Computed values

MgCdZn2Te4 [P3m1] by DFT-PBEsol => E$_{form}$ -0.5 eV/atom
BaLaNO [R3m] by PBEsol+D4 => E$_{form}$ -2.0 eV/atom
CaRu2GeAs [I4mm] by r2SCAN+SOC => E$_{form}$ -0.7 eV/atom
orthorhombic Ta$_{2}$AlLuO$_{8}$ [Cmmm] by DFT-PBEsol => E$_{form}$ -3.1 eV/atom